Simulation summary

Q: What does DFT-r2SCAN give for the tetragonal LaPd2Sb2(100) surface (P4/nmm)?
A: The surface energy is 0.79 J/m².

Q: What does DFT-r2SCAN give for the orthorhombic Rb2BeH4(011) surface (Pnma)?
A: The surface energy is 0.31 J/m².

Task: estimate the DFT-r2SCAN result for the monoclinic PbLa8Ta3O21(111) surface (C2/m) (remark: may be polar).
Answer: surface energy 1.02 J/m²

Task: estimate the DFT-r2SCAN result for the monoclinic LiNiSn(001) surface (P2_1/m) (non-spin-polarized).
Answer: surface energy 0.87 J/m²

Task: estimate the DFT-r2SCAN result for the orthorhombic ThPt12(010) surface (Immm).
Answer: surface energy 1.55 J/m²

Q: What does DFT-r2SCAN give for the tetragonal Mo4NiGe3(321) surface (I4/mcm) (non-spin-polarized)?
A: The surface energy is 1.86 J/m².

Q: What does r2SCAN+rVV10 give for the orthorhombic Na5WSbSe8(311) surface (Fdd2)?
A: The surface energy is 0.26 J/m².

Task: estimate the DFT-r2SCAN result for the rhombohedral Ti2P3(10-17) surface (R-3m).
Answer: surface energy 0.97 J/m²

Task: estimate the DFT-r2SCAN result for the triclinic Ca17CuMo5ReO36(1-12) surface (P1).
Answer: surface energy 1.00 J/m²

Task: estimate the r2SCAN+D4 result for the monoclinic NbTeBr(100) surface (C2/m).
Answer: surface energy 0.13 J/m²

Task: estimate the DFT-r2SCAN result for the rhombohedral KYO2(0001) surface (R-3m).
Answer: surface energy 0.78 J/m²

Task: estimate the DFT-r2SCAN result for the (01-15) surface of LuScZrWRu4 (R3m).
Answer: surface energy 2.27 J/m²

Q: What does r2SCAN+rVV10 give for the orthorhombic HgAlSiAs3(110) surface (C222)?
A: The surface energy is 0.74 J/m².

Task: estimate the DFT-r2SCAN result for the cubic CaRuGe3(100) surface (Pm-3n).
Answer: surface energy 1.05 J/m²

Task: estimate the r2SCAN+rVV10 result for the (110) surface of MgZnSe2 (Pna21).
Answer: surface energy 0.53 J/m²

Q: What does r2SCAN+rVV10 give for the (014) surface of Cs6Pb5GaBr18 (P-1)?
A: The surface energy is 0.23 J/m².

Task: estimate the DFT-r2SCAN result for the (102) surface of YHf2Re6 (I41/amd).
Answer: surface energy 2.88 J/m²

Q: What does DFT-r2SCAN give for the orthorhombic Sc4Hf3ZrFe16(130) surface (Cmm2)?
A: The surface energy is 2.48 J/m².

Q: What does r2SCAN+rVV10 give for the monoclinic MgCd2BeS4(001) surface (Pc)?
A: The surface energy is 0.63 J/m².

Q: What does DFT-r2SCAN give for the monoclinic Mn5Si(11-1) surface (C2/m)?
A: The surface energy is 1.86 J/m².

Q: What does DFT-r2SCAN give for the rhombohedral Zr3Pt4(10-10) surface (R-3)?
A: The surface energy is 1.67 J/m².

Task: estimate the r2SCAN+rVV10 result for the orthorhombic Na2TaNbTe4(111) surface (Pmmn).
Answer: surface energy 0.65 J/m²

Q: What does DFT-r2SCAN give for the tetragonal RhPt6Ge(101) surface (I-42m)?
A: The surface energy is 1.52 J/m².

Q: What does r2SCAN+rVV10 give for the trigonal Cu2MgI4(10-14) surface (P-3m1)?
A: The surface energy is 0.22 J/m².

Q: What does DFT-r2SCAN give for the monoclinic TlBa2Ga3Te2Se6(11-3) surface (P2/m)?
A: The surface energy is 0.31 J/m².

Task: estimate the DFT-r2SCAN result for the (112) surface of Ti2RuAu2 (I4/mmm).
Answer: surface energy 1.50 J/m²

Q: What does DFT-r2SCAN give for the (121) surface of Ti2TaNbC4 (P2/c)?
A: The surface energy is 1.67 J/m².

Q: What does DFT-r2SCAN give for the K2NiF4-type Sr2TiO4(001) surface?
A: The surface energy is 0.76 J/m².

Q: What does r2SCAN+rVV10 give for the rhombohedral CuGe6Te7(01-12) surface (R3)?
A: The surface energy is 0.41 J/m².

Task: estimate the r2SCAN+rVV10 result for the rhombohedral Sn7Ge24TcTe32(11-20) surface (R3m) (remark: perhaps lowered by a distortion).
Answer: surface energy 0.47 J/m²

Q: What does DFT-r2SCAN give for the hexagonal Sm3Sc2Pt3(10-10) surface (P6_3/mcm)?
A: The surface energy is 1.08 J/m².

Q: What does DFT-r2SCAN give for the trigonal Ca4Nb2O9(10-14) surface (P-3c1)?
A: The surface energy is 1.03 J/m².